r2SCAN+D3(BJ)-ATM gives LaY<sub>5</sub>Bi<sub>6</sub> [No. 12] a near-Fermi-level density of states (DOS, window half-width ≈ 0.4 eV) of 0.119 states/eV per atom.
r2SCAN+SOC predicts that B1 titanium carbide has a near-Fermi-level density of states (DOS, window half-width ≈ 0.4 eV) of 0.139 states/eV per atom.
HSE06 hybrid DFT predicts that Pt2Al3 [C2/m] has a near-Fermi-level density of states (DOS, window half-width ≈ 0.4 eV) of 0.158 states/eV per atom.
DFT (PBEsol) predicts that Au<sub>2</sub>Cu<sub>2</sub>Sn [No. 127] has a near-Fermi-level density of states (DOS, window half-width ≈ 0.4 eV) of 0.268 states/eV per atom.
DFT-LDA gives neutral Cr on the As site (Cr<sub>As</sub>) in Cr<sub>3</sub>CAs [No. 63] (simulation box of 30 atoms) (remark: not the ground state) a near-Fermi-level density of states (DOS, window half-width ≈ 0.4 eV) of 0.975 states/eV per atom, a near-E<sub>F</sub> spin polarization of 3.09 %, a net spin magnetisation per cell of 3.342 μ_B and a largest local spin magnetic moment μ<sub>spin</sub> of 1.176 μ_B.
r2SCAN meta-GGA gives a neutral Se vacancy defect (Vac<sub>Se</sub>) (site 7 of 8) in ordered NbW<sub>0.5</sub>Mo<sub>0.5</sub>Se<sub>4</sub> [No. 1] (simulation box of 24 atoms) (remark: doubtful: the average over energy may be far from the value at the Fermi level itself, and can even change the other way) a near-Fermi-level density of states (DOS, window half-width ≈ 0.4 eV) of 0.340 states/eV per atom.
r2SCAN meta-GGA gives Ta4FeCo [I422] a near-Fermi-level density of states (DOS, window half-width ≈ 0.4 eV) of 0.975 states/eV per atom.
r2SCAN+SOC gives Y<sub>2</sub>Rh<sub>3</sub>Si [No. 194] a near-Fermi-level density of states (DOS, window half-width ≈ 0.4 eV) of 0.496 states/eV per atom.